First-principles data

At the HSE06 level, wurtzite ZnTe in P6₃mc (+2% [112̄0] uniaxial strain) shows an average transverse strain of -0.529 %.
According to PBEsol, Fe₂Rh₈Zn₂SnPb₃ in I4/mmm (+0.8% [001] uniaxial strain) has an average transverse strain of -0.328 %.